{"formula": "β-Ga2O3", "sg": "C2/m", "case": "N on O's site next to a vacancy of O, charge +2, spin 1/2, on the O site with 4 Ga at a mean 2.01 Å and the O site with 3 Ga at a mean 1.87 Å, about C1 symmetry, nucleus: Ga with 4 O at 1.85 to 2.08 Å and 1 N at 1.93 Å, 1.93 Å from the atom with the most spin", "xc": "r²SCAN on HSE06 geometries", "remark": "the isotropic part lacks core polarization; in a test radical the isotropic part was over 25% off the all-electron value", "isotropic hf interaction constant a of ⁶⁹Ga [MHz]": -132, "axial hyperfine coupling constant b of ⁶⁹Ga (with A∥ = a + 2b) [MHz]": 3.67}
{"formula": "wurtzite GaN", "sg": "P63mc", "case": "F on N's site next to a vacancy of Ga, charge +1, spin 1, about Cs symmetry, nucleus: Ga with 4 N at 1.92 to 1.95 Å, 1.92 Å from the atom with the most spin, mean of 2 alike", "xc": "DD-PBE0 on HSE06 geometries", "remark": "the ground state is unsure; the isotropic part lacks core polarization", "isotropic hf interaction constant a of ⁶⁹Ga [MHz]": -49.6, "axial hyperfine coupling constant b of ⁶⁹Ga (with A∥ = a + 2b) [MHz]": -0.55}
{"formula": "zinc-blende GaP", "sg": "No. 216", "case": "point defect Ga_i, charge 0, spin 1/2, about Cs symmetry, nucleus: Ga with 4 P at 2.33 to 2.38 Å, 2.93 Å from the atom with the most spin", "xc": "DD-PBE0 on HSE06 geometries", "remark": "this charge is never the stable one; the state is in doubt; the isotropic part lacks core polarization", "isotropic hf interaction constant a of ⁶⁹Ga [MHz]": 76.1, "axial hyperfine coupling constant b of ⁶⁹Ga (with A∥ = a + 2b) [MHz]": 0.75}
{"formula": "zinc-blende GaAs", "case": "point defect C_i, charge +1, spin 1/2, about C2v symmetry, nucleus: Ga with 1 C at 1.90 Å and 2 As at 2.36 Å, 1.9 Å from the atom with the most spin", "xc": "PBEsol on HSE06 geometries", "remark": "the isotropic part lacks core polarization", "isotropic hf interaction constant a of ⁶⁹Ga [MHz]": -83.2, "axial hyperfine coupling constant b of ⁶⁹Ga (with A∥ = a + 2b) [MHz]": -0.60}
{"formula": "InGaZnO4", "sg": "P2/m", "case": "Hf on In's site next to a vacancy of Zn, Ga and Zn ordered in rows, charge 0, spin 1/2, on the In site with 6 O at a mean 2.19 Å, about C1 symmetry, nucleus: Ga with 4 O at 1.84 to 1.88 Å, 2.42 Å from the atom with the most spin", "xc": "PBEsol on HSE06 geometries", "remark": "this charge is never the stable one; the isotropic part lacks core polarization", "isotropic hf interaction constant a of ⁶⁹Ga [MHz]": -37.2, "axial hyperfine coupling constant b of ⁶⁹Ga (with A∥ = a + 2b) [MHz]": 0.76}